First-principles data

We ran PBE0 on the gallium antimonide GaSb and found that its calculated band gap Eg is 0.9 eV. In the lab, it shows a band gap of 0.67 eV (direct).
We ran PBEsol on Cd3HgSe3Te (P3m1) and found that its G_VRH is 13.89 GPa, its aggregate Young's modulus Y (VRH) is 38.05 GPa, its C11 is 68.17 GPa, its C12 is 42.44 GPa, its C13 is 34.91 GPa and its C33 is 77.15 GPa.
When YNi4B (P6/mmm) (+1.2% biaxial strain in the (10-10) plane) is calculated with PBEsol, the near-Fermi-level density of states (DOS, window half-width ≈ 0.4 eV) is 0.601 states/eV per atom, the strain energy per atom is 3.282 meV atom⁻¹ and the mean in-plane stress σ∥ (positive = tensile) is 3.855 GPa.
When the lead tin ruthenium oxide Pb3SnRu2O9 (P4/mmm) (biaxial ε∥ = +1%, (110) plane) is calculated with PBEsol, the lattice strain Δd/d0 of the (110) planes is -0.911 %.
When the cesium mercury arsenide CsHg4As3 (P4/mmm) is calculated with PBE, the near-Fermi-level density of states (DOS, window half-width ≈ 0.2 eV) is 0.365 states/eV per atom.
When Sc4Al3N7 (R-3m) (-1% biaxial strain in the (0001) plane) is calculated with r2SCAN, the calculated band gap Eg is 0.8 eV.
When Ca6SnGeO2 (P4/mmm) is calculated with HSE06, the calculated lowest direct bandgap is 0.408 eV.
We ran LDA on the hafnium titanium oxide HfTiO4 (P4/mmm) (remark: without LO-TO splitting) and found that its maximum zone-center phonon frequency (no LO-TO splitting) is 716 cm-1.
We ran LAK on Re2S3Se (P3m1) and found that its near-Fermi-level density of states (DOS, window half-width ≈ 0.2 eV) is 0.755 states/eV per atom.
When the magnesium lead selenide MgPbSe2 (P3m1) is calculated with revPBE, the average volume per atom is 34 Å3/atom.
We ran LAK on a two-dimensional structure of tin selenide SnSe2 and found that its E_vac − E_VBM is 6.5 eV.
When a two-dimensional structure of lead oxide PbO (lattice parameters set to SnO values) is calculated with PBEsol (remark: doubtful: it relaxed to a cell whose proportions differ from the given one's by over 8%; without LO-TO splitting), the maximum zone-center phonon frequency (no LO-TO splitting) is 529 cm-1.